Simulation summary

| Crystal | Case | Theory | Kinetic energy of the molybdenum atom's motion normal to the surface at 134.99 fs into the trajectory [eV] | Kinetic energy of the molybdenum atom's motion normal to the surface at 172.39 fs into the trajectory [eV] | Kinetic energy of the molybdenum atom's motion normal to the surface at 216.39 fs into the trajectory [eV] |
|---|---|---|---|---|---|
| initially clean Mo(110) with 3.6 H atoms added per nm² | recoil ejection of Mo from the surface, kick along the outward normal to the Mo atom, which has 10 Mo-Mo and 1 Mo-H bonds to the surface and lies 1.07 Å below the highest atom, 0.84 nm² cell at 0 K, one trajectory after a recoil of 8.206 eV | r2SCAN molecular dynamics | 1.06 | 0.72 | 0.55 |